Computed values

At the r²SCAN level, LuGa3O6 [Pca21] shows a computed VBM–CBM gap of 3.31 eV.

At the r2SCAN+rVV10 level, monoclinic calcium carbide-II shows a shear elastic modulus of 20 GPa and a modulus of elasticity in tension of 54 GPa.

At the r2SCAN+rVV10 level, Nb₃Rh₂As₂ [Pnma, orthorhombic] shows a magnetic moment of 0.00 Bohr magnetons per atom.

At the r2SCAN+rVV10 level, Mo₁₃P₃N₁₂ [P-62m, hexagonal] shows a magnetic moment of 0.00 Bohr magnetons per atom.